LaBiGa2O6 (I-42m) was studied in HSE06@PBE, where its calculated smallest direct gap equals 3.882 eV.
tetragonal Ca2TiSnO6 (P4/mmm) was studied in PBE, where its calculated smallest direct gap equals 2.530 eV.
Within PBEsol, tetragonal Pb3Zr2SnO9 (P4/mmm) (at p = 3 GPa) is found to have a calculated smallest direct gap of 2.415 eV.
Within WC, orthorhombic MgCuP (Pnma) (+1% (100) biaxial strain) (remark: doubtful: the gap is so narrow that the bands may be crossed or inverted) is found to have a calculated smallest direct gap of 0.623 eV.